Calculations on the reaction H* + H* → H2(g) (recombinative desorption; both atoms leave one Si atom) with both atoms from the first of two neighbouring top atoms that aren't dimerised (SiH-H and SiH-H) on H-covered Si(001)-2×1, strained by −1.5% in its plane (2.29 nm² cell) with r²SCAN+rVV10 (remark: not checked against measurements) yield a reaction energy to the separated products of 1.69 eV, a reaction energy to the adsorbed products, before desorption of 1.65 eV and a product desorption energy of 0.04 eV.